Computed values

Task: estimate the HSE06 hybrid DFT result for TaBiNa6O8 in P2.
Answer: volume per atom 13 Å^3/atom

Q: What does r2SCAN meta-GGA give for Pt4NiCo4 in Cmcm?
A: The volume per atom is 13 Å^3/atom.

Q: What does r2SCAN meta-GGA give for Ga2BaSe4 in Cccm?
A: The volume per atom is 29 Å^3/atom.

Task: estimate the r2SCAN meta-GGA result for Ni6Li2O7 in Fm-3m.
Answer: volume per atom 9 Å^3/atom

Q: What does r²SCAN+rVV10 give for Ga4La3Na in Pmmn?
A: The volume per atom is 27 Å^3/atom.

Task: estimate the HSE06 hybrid DFT result for BiKO3 in P-3c1.
Answer: volume per atom 17 Å^3/atom

Task: estimate the r2SCAN meta-GGA result for Co4Ca7Na5N12 in Pm.
Answer: volume per atom 16 Å^3/atom

Q: What does optB86b-vdW give for B3S3F3 in P63/m?
A: The volume per atom is 20 Å^3/atom.

Task: estimate the r2SCAN meta-GGA result for W9Tc11Zn3Si37 in P4.
Answer: volume per atom 13 Å^3/atom

Q: What does r2SCAN meta-GGA give for WTl2O4 in I4/mmm?
A: The volume per atom is 17 Å^3/atom.

Q: What does r²SCAN+rVV10 give for Ga4PtRbGe2 in P4/mmm?
A: The volume per atom is 20 Å^3/atom.

Q: What does r2SCAN meta-GGA give for Al3GaO6 in P-1?
A: The volume per atom is 10 Å^3/atom.

Task: estimate the r²SCAN+rVV10 result for Al2Mg3Si3N8 in P21.
Answer: volume per atom 10 Å^3/atom

Task: estimate the r²SCAN+D4 result for Pt5Bi2Sb4 in P-3m1.
Answer: volume per atom 22 Å^3/atom

Q: What does HSE06+D3 give for GaCdPS in R3m?
A: The volume per atom is 22 Å^3/atom.

Task: estimate the r²SCAN+U result for W4Nb4GaCs3O24 in P1.
Answer: volume per atom 16 Å^3/atom